{"formula": "PtIn6Ge2O9", "sg": "Fm-3m, cubic", "case": "fluorine dopant on an oxygen site, site 4b at 0.5 0.5 0.5, in the growth that favours it most", "xc": "r²SCAN with HSE06 band edges", "energy of formation for net charge +1 with the electron chemical potential at the VBM [eV]": -1.98, "energy of formation for net charge 0 with the electron chemical potential at the VBM [eV]": 0.55}
{"formula": "Ca2BiO2(AsO4)", "sg": "Cmc21, orthorhombic", "case": "molybdenum dopant on an arsenic site", "xc": "r²SCAN with HSE06 band edges", "zero-phonon line for hole capture in charge state 0 [eV]": 2.99, "E_rel (h⁺ capture at q = 0) [eV]": 1.40, "mean phonon energy ħω for hole capture at q = 0 [meV]": 65, "lower bound on the Huang–Rhys factor S for hole capture in charge state 0": 21.7, "classical activation energy for non-radiative capture of a hole by the defect with charge 0 [eV]": 0.45, "E_em (radiative h⁺ capture, initial charge 0) [eV]": 1.59}
{"formula": "HgCd2Te2Se", "sg": "Cmc21", "case": "(100) surface, ending in HgSe over Cd and, on the other side, ending in Cd over Te", "xc": "r²SCAN+rVV10", "average surface energy [J m⁻²]": 0.31, "directionally averaged mean tensile surface stress f [N/m]": 0.2}
{"formula": "β-platinum(IV) oxide", "case": "copper in an interstitial position", "xc": "r²SCAN with HSE06 band edges", "spectral width of the emission at T = 300 K (h⁺ capture, initial q = +1) [eV]": 0.19}
{"formula": "ordered Mg0.25Zn0.75O", "sg": "Cm, monoclinic", "case": "lithium dopant on a magnesium site", "xc": "r²SCAN with HSE06 band edges", "remark": "further charges may be stable", "unpaired electron count at charge 0": 1, "unpaired electron count at charge -1": 0.00}
{"formula": "BaSrMgPd", "sg": "R3m", "xc": "r²SCAN+rVV10", "E_exf per unit area [meV Å⁻²]": 36.9, "energy of exfoliation [meV per atom]": 169, "exfoliation energy from a more stable stacking [meV Å⁻²]": 37.3, "monolayer density of states at the Fermi level [per eV per atom]": 0.63, "work function difference ΔΦ between the two faces of the monolayer [eV]": 0.14}
{"formula": "barium disilicate (BaSi2O5)", "sg": "C2/c, monoclinic", "case": "oxygen vacancy defect, site 4e at 0 0.77 0.25", "xc": "HSE", "remark": "further charges may be stable", "(2+/0) transition level above the valence band [eV]": 3.75, "(2+/0) transition level below the conduction band [eV]": 2.83}
{"formula": "Ta3Si2", "sg": "P4/mbm, tetragonal", "case": "(201) surface plane, Si termination above Ta", "xc": "r²SCAN", "work function Φ [eV]": 4.50}